- charge-compensated Gd-doped tetragonal HfO<sub>2</sub> (P42/nmc) with Gd on 12.5% of cation sites and vacancies on 3.12% of O sites, stress-free, one quasi-random Hf28Gd4O62 cell: LDA (remark: the same calculation in r2SCAN+rVV10 missed its lab check; the tetragonal cell is distorted, and is tetragonal only on average) energy relative to the polar o-phase (Pca2_1) -25.5 meV per formula unit
- monoclinic Hf<sub>0.5</sub>Zr<sub>0.5</sub>O<sub>2</sub>, space group P21/c, with La on 12.5% and Ta on 12.5% of cation sites, stress-free, one quasi-random Hf12Zr12La4Ta4O64 cell: r2SCAN+rVV10 (remark: not checked against measurements; the polar phase is strongly distorted) energy relative to the polar o-phase (Pca2_1) 5.4 meV per formula unit